Task: estimate the r²SCAN with HSE06 band edges result for interstitial P in Ga3AlP4 (P-43m) (in the growth that favours it most).
Answer: defect formation energy at mid-gap 3.74 eV

Task: estimate the r²SCAN with HSE06 band edges result for a substitutional Sr impurity at the Na site (Sr_{Na}) in NaBH4 (sodium tetrahydridoborate) (P4_2/nmc, #137).
Answer: transition level ε(0/+) measured from the VBM 6.46 eV, transition level ε(0/+) measured down from the CBM 1.16 eV, transition level ε(-/0) measured from the VBM 7.10 eV and transition level ε(-/0) measured down from the CBM 0.51 eV

Q: What does r²SCAN+rVV10 give for the (-113) C26H22Bi2Br6S4 surface (P-1, #2) (outermost layer Br (out of H4Br), subsurface H, H2S, 4 H (out of H4Br) and 2 C)?
A: The surface energy per unit area is 0.18 J m-2.

Task: estimate the r²SCAN with HSE06 band edges result for N on O's site in InGeO3 (P-31m).
Answer: no. of unpaired e⁻ (charge 0) 1 and no. of unpaired e⁻ (charge -1) 0.00

Q: What does HSE06 hybrid DFT give for a substitutional Mg impurity at the Sc site (Mg_{Sc}) in C-type scandium sesquioxide?
A: The transition level ε(-/0) measured from the VBM is 0.71 eV and the transition level ε(-/0) measured down from the CBM is 4.99 eV.

Q: What does r²SCAN+rVV10 with HSE06 band edges give for a substitutional Nd impurity at the La site (Nd_{La}) in KLaTe2 (R-3m, #166) (at the allowed chemical potentials that minimize its formation energy)?
A: The formation energy (charge +2, Fermi level at VBM) is 0.71 eV and the formation energy (charge 0, Fermi level at VBM) is 0.04 eV.

Q: What does r²SCAN+U give for a neutral Ba vacancy in Ba2MnO3 (C2/c) (site 8f at 0.23 0.21 0.35, Ba-rich)?
A: The ΔEf is 4.35 eV.

Task: estimate the HSE06 hybrid DFT result for N on C's site next to a vacancy of Si in 3C-SiC (F-43m) (remark: v_Si can rearrange into a lower defect).
Answer: Eb (energy released on pairing) for N_{C}^• + V_{Si}^× → (N_{C}–V_{Si})^• 0.46 eV, Eb (energy released on pairing) for N_{C}^• + V_{Si}′ → (N_{C}–V_{Si})^× 1.76 eV and Eb (energy released on pairing) for N_{C}^• + V_{Si}′ + e⁻ → (N_{C}–V_{Si})′ 2.39 eV